First-principles data

Formula & Space group & Theory & Spectral position of the reflectivity minimum [nm] & Minimum reflectance of the dip [%] \\
\hline
InRh4Te8 & F-43m & r2SCAN+rVV10 & 690 & 40 \\
Sc6Sn2C & Fm-3m & r²SCAN & 700 & 37 \\
Sr2GaSi2 & C2/m & r²SCAN & 700 & 34 \\
HfTi$_2$ & No. 63 & r²SCAN & 720 & 57 \\
BaGaInMg$_2$ & No. 107 & r²SCAN & 430 & 42 \\
BaAg2SnGe & P4/nmm & r²SCAN & 480 & 36 \\
Cu$_2$Ge$_2$Th & No. 139 & r²SCAN & 660 & 51 \\
Ag3Sn & Pm-3m & r²SCAN & 510 & 54 \\
Zr4AuC3 & P63/mmc & r²SCAN & 440 & 42 \\
AsBaIn$_2$ & No. 99 & r2SCAN+rVV10 & 400 & 50 \\
CuGaMgPt & No. 216 & r²SCAN & 510 & 30 \\
SnTeU & No. 129 & r2SCAN+rVV10 & 540 & 34 \\